First-principles data

Formula, Symmetry, System, Theory, Remark, Result
RuRhTe4, P21/c, "(010) surface, 12.8 Å film", DFT-PBEsol, -, electronic DOS in a window of about ±0.2 eV centered on the Fermi energy 0.468 states/eV per atom
Fe2WV, -, "(110) surface slab, around 8 angstroms thick, outermost iron swapped out for ruthenium", hybrid DFT (HSE06), -, electronic DOS in a window of about ±0.2 eV centered on the Fermi energy 0.500 states/eV per atom
Cu4BaP2(10-11), No. 166, 6.9 Å thin film, DFT (r2SCAN), -, calculated bandgap energy 0.00 eV
ZnAg5Sb, No. 123, "nickel-for-zinc substitution, on 1 of 4 sublattice sites", PET-OMat-S (machine-learned potential), -, ΔE_sub 0.90 eV
CuAgGeSe3(010), No. 9, 18.1 Å thin film, hybrid DFT (HSE06), -, calculated minimum direct band gap 0.812 eV
InBa2(100), No. 62, 15.7 Å thin film, SOGGA, -, calculated bandgap energy 0.00 eV
Ga5ZnCu9Y3, No. 155, intermediate pair configuration, DFT (r2SCAN), -, electronic DOS in a window of about ±0.4 eV centered on the Fermi energy 0.444 states/eV per atom; defect–defect interaction energy (negative if attractive) -0.011 eV
Al4Ir3(0001), No. 166, 6.7 Å thin film, mBEEF, -, electronic DOS in a window of about ±0.2 eV centered on the Fermi energy 0.400 states/eV per atom
WVNbTa(110), No. 216, 6.7 Å thin film, DFT (r2SCAN), -, work function 4.79 eV
VF3, No. 221, "neutral interstitial copper, 32-site supercell", hybrid DFT (HSE06), -, M_tot per cell 17 μ_B; largest single-site spin moment (m_max) 1.989 μ_B
Ga5AuTi6(001), No. 71, 5.9 Å thin film, hybrid DFT (HSE06), doubtful: it includes the strain energy of another functional's geometry, surface formation energy 1.74 J/m^2
AlLiCs2H6, No. 225, -, SevenNet-0+D3(BJ) (machine-learned potential), -, heat of formation -0.32 eV atom⁻¹
Zn3Ni2PtZr3(10-10), No. 189, 18.0 Å thin film, MS-PBEl, doubtful: it includes the strain energy of another functional's geometry, surface formation energy 2.14 J/m^2
Co3MnSc2, No. 164, -, BEEF-vdW, -, electronic DOS in a window of about ±0.4 eV centered on the Fermi energy 0.482 states/eV per atom; spin polarisation in the vicinity of the Fermi level 22.29 %; largest single-site spin moment (m_max) 3.079 μ_B
CrHf2N3(001), No. 71, 9.2 Å thin film, HSE12s, doubtful: it includes the strain energy of another functional's geometry, surface formation energy 3.01 J/m^2
Al2S2Se, No. 109, "neutral aluminum monovacancy, 40-atom supercell, referenced to the pure elements", DFT (r2SCAN), -, formation energy 4.91 eV